Calculated properties

DFT (PBE) run on monoclinic SiSn [No. 8] finished: mean distance from the Sn site to its 4 nearest neighbours = 2.708 Å
DFT (PBEsol) run on GeSn5N8 [Pm] finished: mean distance from the Sn site to its 4 nearest neighbours = 2.040 Å
DFT (PBEsol) run on monoclinic GeSnO4 [No. 11] finished: mean distance from the Sn site to its 4 nearest neighbours = 2.020 Å